Relaxed structures from a DFT study of these cases:
- C on Si's site with added H near the interface of SiO2 on the polar faces of 4H-SiC
- C on Si's site near the interface of SiO2 on the polar faces of 4H-SiC

They can include metastable forms and reference structures, such as a clean host or a free molecule. Learned potentials proposed many of the starting structures, and made any amorphous part.

A periodic cell (C92H9O63Si119, charge -1), relaxed in HSE06:
283
Lattice="11.0972 0 0 -0.4268 11.089 0 -0.8096 0.6209 25.9901" pbc="T T T"
C 4.032 4.67 0.531
C 7.955 1.033 0.715
C 4.913 1.638 0.671
C 9.971 3.087 0.739
C 0.824 5.348 0.704
C 3.176 7.624 0.666
C 10.817 0.087 0.819
C 1.856 2.394 0.769
C 6.993 3.897 0.797
C 0.176 8.311 0.846
C 5.286 9.825 0.82
C 2.311 10.565 0.795
C 6.341 6.922 0.853
C 8.195 8.851 0.866
C 8.929 6.353 1.057
Si 3.607 2.914 1.247
Si 2.672 5.869 1.172
Si 6.591 2.179 1.35
Si 8.685 4.451 1.326
Si 5.748 5.163 1.333
Si 7.019 10.298 1.31
Si 1.435 0.661 1.4
Si 0.55 3.606 1.354
Si 4.907 8.085 1.369
Si 1.889 8.822 1.371
Si 9.936 9.466 1.438
Si 4.02 11.052 1.391
Si 9.605 1.4 1.486
Si 10.734 6.64 1.458
C 7.815 7.366 1.502
C 2.711 5.855 3.132
C 7.811 7.368 3.118
C 6.572 2.162 3.243
C 3.594 2.91 3.175
C 8.708 4.368 3.245
C 5.695 5.122 3.221
C 4.845 8.09 3.246
C 7.005 10.337 3.22
C 1.447 0.681 3.279
C 9.576 1.408 3.329
C 0.588 3.627 3.25
C -0.253 6.597 3.317
C 1.882 8.819 3.258
C 9.977 9.535 3.303
C 4.012 11.05 3.267
Si 5.288 3.398 3.844
Si 2.307 4.139 3.815
Si 7.419 5.625 3.814
Si 4.414 6.354 3.825
Si 6.562 8.59 3.832
Si 6.148 0.449 3.873
Si 3.161 1.194 3.865
Si 0.184 1.916 3.912
Si 8.276 2.66 3.877
Si 10.408 4.861 3.877
Si 1.461 7.085 3.858
Si 9.529 7.814 3.875
Si 3.58 9.321 3.88
Si 0.596 10.038 3.894
Si 8.701 10.773 3.904
C 5.292 3.392 5.748
C 2.32 4.137 5.733
C 7.423 5.623 5.726
C 4.426 6.356 5.733
C 6.571 8.577 5.737
C 6.148 0.431 5.766
C 3.163 1.186 5.769
C 0.179 1.911 5.793
C 8.274 2.647 5.769
C 10.421 4.86 5.766
C 1.47 7.087 5.757
C 9.546 7.818 5.767
C 3.586 9.318 5.774
C 0.601 10.042 5.788
C 8.702 10.774 5.786
Si 5.711 5.127 6.345
Si 1.459 0.682 6.403
Si 9.557 1.413 6.38
Si 6.567 2.152 6.375
Si 3.592 2.907 6.384
Si 0.617 3.642 6.373
Si 8.706 4.379 6.356
Si 2.738 5.856 6.38
Si -0.243 6.59 6.358
Si 7.839 7.341 6.362
Si 4.864 8.078 6.367
Si 1.887 8.809 6.394
Si 9.985 9.543 6.392
Si 6.995 10.291 6.393
Si 4.016 11.04 6.394
C 8.713 4.371 8.243
C 5.712 5.124 8.236
C -0.231 6.594 8.242
C 7.843 7.344 8.24
C 1.462 0.683 8.296
C 9.56 1.404 8.257
C 6.565 2.138 8.262
C 3.597 2.898 8.286
C 0.628 3.64 8.256
C 2.743 5.853 8.281
C 4.87 8.076 8.267
C 1.891 8.809 8.286
C 9.993 9.546 8.282
C 6.997 10.291 8.289
C 4.018 11.033 8.293
Si 10.024 3.118 8.842
Si 6.977 3.87 8.829
Si 9.146 6.126 8.818
Si 7.859 0.93 8.912
Si 4.867 1.664 8.938
Si 1.893 2.414 8.922
Si 4.02 4.62 8.911
Si 1.036 5.358 8.904
Si 6.147 6.842 8.884
Si 3.173 7.577 8.914
Si 0.181 8.311 8.898
Si 8.28 9.057 8.9
Si 5.293 9.795 8.921
Si 2.316 10.535 8.916
Si -0.681 11.278 8.904
C 10.042 3.101 10.706
C 6.972 3.857 10.681
C 9.152 6.128 10.668
C 7.868 0.931 10.825
C 1.896 2.419 10.83
C 4.028 4.618 10.82
C 1.041 5.35 10.817
C 6.154 6.838 10.782
C 3.182 7.576 10.821
C 0.183 8.303 10.79
C 8.285 9.054 10.796
C 5.298 9.793 10.827
C 2.316 10.533 10.807
C -0.68 11.283 10.799
C 4.869 1.659 10.868
Si 8.722 4.362 11.086
Si 1.461 0.684 11.407
Si 6.595 2.172 11.446
Si 5.761 5.1 11.382
Si 2.755 5.851 11.449
Si -0.268 6.568 11.391
Si 7.871 7.306 11.38
Si 1.887 8.807 11.418
Si 10.003 9.551 11.392
Si 7.011 10.288 11.438
Si 9.577 1.433 11.453
Si 3.591 2.91 11.496
Si 0.592 3.629 11.454
Si 4.891 8.068 11.461
Si 4.013 11.006 11.48
C 8.733 4.341 12.811
C 1.47 0.683 13.266
C 5.812 5.085 13.261
C -0.29 6.534 13.291
C 7.895 7.272 13.274
C 1.874 8.801 13.295
C 10.012 9.562 13.262
C 7.015 10.283 13.327
C 9.577 1.456 13.435
C 6.615 2.182 13.378
C 0.557 3.63 13.411
C 2.779 5.864 13.354
C 4.914 8.059 13.402
C 4.016 10.985 13.406
C 3.576 2.927 13.458
Si 10.186 4.796 13.84
Si 7.632 5.44 13.784
Si 9.591 7.816 13.835
Si 8.35 2.886 13.871
Si 4.553 6.302 13.917
Si 1.415 7.074 13.891
Si 0.614 10.051 13.885
Si 8.724 10.775 13.932
Si 6.168 0.434 13.966
Si 3.156 1.153 13.961
Si 0.22 1.876 14
Si 5.344 3.419 13.955
Si 2.242 4.202 14.038
Si 6.661 8.528 13.955
Si 3.553 9.218 14.036
C 8.712 4.411 15.128
H 1.256 7.141 15.34
O 4.806 6.165 15.543
O 9.539 7.935 15.464
O 0.673 10.216 15.529
O 6.084 0.444 15.584
O 2.952 1.033 15.59
O 5.515 3.631 15.584
O 6.993 8.552 15.584
O 8.732 10.5 15.562
O 0.429 1.654 15.66
O 2 4.489 15.654
O 3.338 8.942 15.656
Si 8.488 8.988 16.124
Si 1.534 0.542 16.227
H 8.694 4.449 16.213
Si 5.199 4.918 16.512
H 10.401 1.74 17.125
Si 2.413 5.14 17.088
O 2.454 6.755 17.078
Si 3.096 8.246 17.119
Si 6.246 0.717 17.154
O 7.468 1.744 17.358
O 3.893 4.581 17.395
O 6.29 5.272 17.642
O 8.764 8.903 17.686
O 4.906 1.403 17.762
O 4.552 8.175 17.803
O 6.106 10.366 17.846
O 1.248 11.482 17.824
O 10.025 1.494 17.978
O 2.108 9.096 18.075
O 1.529 4.586 18.317
Si 8.621 2.112 18.431
O 8.735 3.735 18.535
Si 5.607 9.047 18.648
O 8.969 6.435 18.717
Si 8.42 7.947 18.941
Si 1.511 10.319 18.957
Si 4.577 2.188 19.145
O 6.807 8.045 19.053
O 3.019 2.587 19.24
Si 5.903 5.014 19.239
O 5.511 3.459 19.376
Si 8.723 5.032 19.51
Si 1.928 3.703 19.635
H 4.852 5.907 19.714
O 0.101 10.026 19.671
O 8.189 1.41 19.822
O 4.904 9.56 19.991
O 7.238 5.197 20.131
O 0.575 3.004 20.165
O 9.109 8.551 20.249
O 2.558 10.648 20.173
O 4.98 1.165 20.317
O 9.809 4.804 20.669
Si 4.107 10.757 20.703
O 2.529 4.643 20.835
Si -0.96 9.645 20.836
Si 8.717 1.115 21.322
Si -0.452 3.566 21.308
O 9.255 10.901 21.344
O 9.646 2.381 21.71
O 1.173 6.692 21.719
Si 1.75 5.238 22.14
O -0.158 8.974 22.063
O 4.6 10.652 22.243
O 7.398 0.918 22.266
O 0.538 4.186 22.443
Si 0.279 7.58 22.749
O 10.074 6.709 23.11
Si 5.679 11.498 23.14
O 2.602 5.497 23.488
O 5.214 1.52 23.878
O 9.3 4.114 23.858
O 1.245 7.892 24.022
O 9.719 1.803 24.325
O 4.102 3.681 24.263
Si 9.474 5.715 24.269
O 6.71 8.223 24.315
O 2.613 1.554 24.391
O 5.09 5.972 24.421
O 4.023 8.169 24.429
O 2.445 10.101 24.388
O 6.232 10.646 24.386
O 0.018 11.112 24.404
O 8.744 10.197 24.501
Si 3.69 5.167 24.646
O 8.019 6.009 24.703
Si 4.066 2.183 24.779
Si 2.497 8.542 24.81
Si 5.424 7.468 24.944
Si 1.518 11.281 24.944
Si 8.866 3.033 24.983
Si 7.307 9.584 24.967
Si 9.649 11.48 24.971
O 7.442 2.138 25.33
O -0.284 5.849 25.297
H 0.983 3.003 25.663
H 6.232 4.537 25.695
H -0.674 8.87 25.744
H 4.457 10.449 25.719
H 8.098 6.961 25.942

A periodic cell (C92H9O63Si119, charge -1), relaxed in HSE06:
283
Lattice="11.0972 0 0 -0.4268 11.089 0 -0.8096 0.6209 25.9901" pbc="T T T"
C 4.115 4.657 0.537
C 7.957 1.042 0.748
C 4.934 1.637 0.676
C 1.043 5.259 0.727
C 9.33 5.911 0.727
C 3.172 7.63 0.666
C 10.829 0.046 0.812
C 1.906 2.354 0.782
C 10.055 2.984 0.793
C 7.054 3.888 0.805
C 6.264 6.961 0.85
C 0.174 8.261 0.828
C 5.274 9.846 0.797
C 2.31 10.549 0.785
C 8.156 8.909 0.853
H 8.538 6.592 1.018
Si 2.792 5.855 1.192
Si 3.646 2.906 1.258
Si 5.808 5.179 1.338
Si 6.999 10.31 1.322
Si 1.447 0.634 1.406
Si 6.602 2.177 1.371
Si 0.631 3.553 1.395
Si 8.781 4.249 1.375
Si -0.171 6.536 1.42
Si 4.912 8.12 1.393
Si 1.886 8.805 1.363
Si 9.922 9.418 1.421
Si 4.018 11.051 1.39
Si 9.629 1.321 1.514
C 7.29 7.864 1.68
C 2.749 5.841 3.141
C 7.827 7.357 3.106
C 3.618 2.903 3.181
C 8.739 4.348 3.248
C 5.723 5.119 3.218
C 1.885 8.808 3.25
C 7.015 10.357 3.224
C 1.458 0.663 3.281
C 9.596 1.383 3.347
C 6.583 2.16 3.254
C 0.62 3.601 3.272
C -0.223 6.561 3.276
C 4.823 8.084 3.259
C 9.982 9.515 3.285
C 4.018 11.044 3.266
Si 6.572 8.583 3.723
Si 5.309 3.398 3.85
Si 2.338 4.129 3.826
Si 7.444 5.63 3.792
Si 4.438 6.355 3.834
Si 1.487 7.072 3.849
Si 9.537 7.787 3.83
Si 6.156 0.443 3.88
Si 3.173 1.184 3.868
Si 0.201 1.892 3.925
Si 8.291 2.635 3.887
Si 10.44 4.841 3.879
Si 3.582 9.313 3.884
Si 0.598 10.018 3.888
Si 8.704 10.751 3.91
C 2.335 4.13 5.739
C 7.44 5.617 5.708
C 4.442 6.35 5.736
C 1.48 7.077 5.748
C 9.557 7.801 5.735
C 6.569 8.581 5.712
C 6.152 0.429 5.769
C 3.171 1.181 5.771
C 0.19 1.9 5.801
C 8.287 2.639 5.771
C 5.305 3.389 5.75
C 10.437 4.849 5.762
C 3.587 9.315 5.776
C 0.606 10.031 5.782
C 8.709 10.759 5.788
Si 8.716 4.375 6.349
Si 5.728 5.125 6.34
Si -0.236 6.583 6.348
Si 7.837 7.348 6.332
Si 1.469 0.67 6.402
Si 9.566 1.398 6.381
Si 6.576 2.145 6.376
Si 3.605 2.9 6.386
Si 0.631 3.632 6.373
Si 2.754 5.851 6.378
Si 4.884 8.081 6.356
Si 1.894 8.802 6.389
Si 9.991 9.526 6.38
Si 6.995 10.272 6.383
Si 4.023 11.034 6.394
C 8.722 4.366 8.237
C 5.723 5.12 8.233
C -0.223 6.588 8.233
C 7.851 7.34 8.223
C 1.47 0.674 8.295
C 9.568 1.396 8.256
C 6.573 2.133 8.261
C 3.606 2.892 8.287
C 0.637 3.633 8.255
C 2.751 5.848 8.279
C 4.876 8.071 8.263
C 1.897 8.801 8.282
C 10 9.535 8.274
C 7.004 10.286 8.286
C 4.025 11.028 8.293
Si 10.031 3.112 8.837
Si 6.985 3.866 8.825
Si 9.151 6.123 8.807
Si 7.865 0.921 8.908
Si 4.876 1.658 8.936
Si 1.902 2.406 8.918
Si 4.029 4.616 8.906
Si 1.043 5.353 8.898
Si 6.157 6.84 8.874
Si 3.182 7.572 8.909
Si 0.187 8.304 8.891
Si 8.285 9.05 8.89
Si 5.301 9.789 8.915
Si 2.323 10.527 8.913
Si -0.674 11.268 8.897
C 10.047 3.097 10.701
C 6.978 3.853 10.678
C 9.156 6.125 10.661
C 7.873 0.926 10.822
C 1.902 2.413 10.827
C 4.034 4.613 10.817
C 1.046 5.346 10.812
C 6.16 6.834 10.776
C 3.187 7.571 10.818
C 0.188 8.298 10.785
C 8.289 9.048 10.79
C 5.303 9.788 10.824
C 2.322 10.527 10.804
C -0.674 11.276 10.793
C 4.874 1.654 10.867
Si 8.727 4.359 11.08
Si 1.466 0.678 11.401
Si 9.582 1.428 11.444
Si 6.601 2.168 11.441
Si 0.598 3.625 11.448
Si 5.767 5.097 11.376
Si 2.759 5.846 11.444
Si -0.264 6.564 11.384
Si 7.877 7.302 11.373
Si 1.891 8.801 11.412
Si 10.007 9.544 11.385
Si 7.015 10.283 11.431
Si 3.596 2.905 11.492
Si 4.896 8.063 11.454
Si 4.018 11.001 11.476
C 8.737 4.339 12.805
C 1.473 0.679 13.261
C 5.815 5.082 13.259
C -0.288 6.531 13.286
C 7.898 7.269 13.271
C 1.876 8.796 13.29
C 10.014 9.558 13.257
C 7.018 10.28 13.322
C 9.58 1.453 13.426
C 6.619 2.179 13.374
C 0.56 3.627 13.407
C 2.782 5.859 13.352
C 4.917 8.055 13.4
C 4.019 10.981 13.404
C 3.579 2.923 13.457
Si 10.19 4.793 13.834
Si 7.636 5.437 13.779
Si 9.594 7.813 13.831
Si 8.353 2.883 13.863
Si 5.347 3.416 13.95
Si 4.554 6.298 13.912
Si 1.417 7.07 13.885
Si 6.663 8.525 13.949
Si 0.616 10.046 13.877
Si 8.727 10.773 13.922
Si 6.171 0.431 13.96
Si 3.158 1.148 13.956
Si 0.222 1.873 13.99
Si 2.244 4.197 14.035
Si 3.554 9.214 14.029
C 8.716 4.408 15.122
H 1.258 7.137 15.334
O 4.799 6.16 15.542
O 9.541 7.936 15.462
O 0.671 10.211 15.523
O 6.087 0.45 15.579
O 2.95 1.029 15.587
O 5.516 3.627 15.582
O 6.994 8.554 15.581
O 8.736 10.504 15.554
O 0.425 1.651 15.653
O 1.998 4.482 15.655
O 3.331 8.936 15.65
Si 8.49 8.992 16.115
Si 1.53 0.539 16.215
H 8.698 4.446 16.207
Si 5.194 4.913 16.507
Si 6.236 0.733 17.147
H 10.394 1.743 17.102
Si 2.409 5.133 17.088
O 2.447 6.748 17.083
Si 3.084 8.242 17.11
O 7.462 1.755 17.361
O 3.89 4.574 17.396
O 6.283 5.27 17.641
O 4.897 1.434 17.744
O 8.761 8.922 17.681
O 4.541 8.177 17.794
O 1.235 11.481 17.815
O 6.083 10.384 17.85
O 10.027 1.521 17.967
O 2.093 9.091 18.067
O 1.527 4.585 18.327
Si 8.622 2.132 18.421
O 8.732 3.756 18.53
Si 5.589 9.055 18.638
O 8.963 6.462 18.722
Si 8.405 7.973 18.934
Si 1.499 10.317 18.944
O 6.793 8.057 19.039
Si 4.567 2.198 19.137
Si 5.891 5.023 19.236
O 3.006 2.587 19.254
O 5.495 3.471 19.39
Si 8.711 5.054 19.5
Si 1.914 3.7 19.645
H 4.843 5.921 19.71
O 0.093 10.021 19.67
O 8.203 1.437 19.82
O 4.883 9.552 19.985
O 7.228 5.21 20.128
O 0.556 3.006 20.183
O 2.542 10.655 20.158
O 4.98 1.159 20.291
O 9.07 8.591 20.252
O 9.801 4.832 20.662
Si 4.09 10.759 20.684
Si -0.976 9.668 20.832
O 2.496 4.626 20.866
Si 8.708 1.142 21.325
Si -0.475 3.588 21.304
O 9.277 10.948 21.348
O 9.595 2.438 21.746
O 1.158 6.684 21.742
O -0.196 8.967 22.062
Si 1.735 5.229 22.174
O 4.568 10.662 22.225
O 7.387 0.917 22.255
O 0.479 4.21 22.476
Si 0.282 7.599 22.757
Si 5.662 11.487 23.12
O 10.088 6.704 23.18
O 2.617 5.476 23.503
O 5.228 1.518 23.875
O 1.224 7.896 24.037
O 8.955 4.367 24.083
O 9.746 1.927 24.34
O 4.16 3.686 24.265
O 6.195 10.592 24.335
O 2.633 1.567 24.396
Si 9.708 5.785 24.45
O 5.124 5.997 24.422
O 3.993 8.173 24.385
O 6.727 8.184 24.353
O 2.404 10.104 24.364
O 0.003 11.19 24.378
O 8.706 10.282 24.491
Si 3.73 5.167 24.655
Si 4.09 2.186 24.787
Si 2.482 8.556 24.824
Si 1.508 11.301 24.938
Si 5.381 7.512 24.963
Si 7.297 9.591 24.972
Si 9.635 11.551 24.96
Si 8.829 3.06 25.065
O 0.005 5.605 25.299
O 8.652 6.65 25.301
O 7.439 2.149 25.356
H 1.013 2.986 25.678
H 6.259 4.498 25.702
H -0.662 8.853 25.724
H 4.423 10.489 25.698
